{"formula": "Mo(CH₃NCH₂)(N(CH₃)₂) adsorbate on Mo(111)", "xc": "rev-vdW-DF2", "shortest bond between an Mo atom of the adsorbate and an Mo atom of the surface [angstrom]": 2.51, "smallest bond length between C of the adsorbate and Mo of the surface [angstrom]": 2.43, "smallest bond length between H of the adsorbate and Mo of the surface [angstrom]": 2.05, "smallest bond length between N of the adsorbate and Mo of the surface [angstrom]": 2.15, "adsorbate Mo–C bond length [angstrom]": 2.25, "adsorbate C–H bond length [angstrom]": 1.17}
{"formula": "Mo/N-terminated β-Mo₂N(001) with adsorbed Mo(NH)F", "xc": "rev-vdW-DF2", "shortest bond between an Mo atom of the adsorbate and an Mo atom of the surface [angstrom]": 2.65, "smallest bond length between F of the adsorbate and Mo of the surface [angstrom]": 2.18, "smallest bond length between N of the adsorbate and Mo of the surface [angstrom]": 2.07, "adsorbate Mo–F bond length [angstrom]": 2.01, "adsorbate Mo–N bond length [angstrom]": 1.86, "adsorbate N–H bond length [angstrom]": 1.02}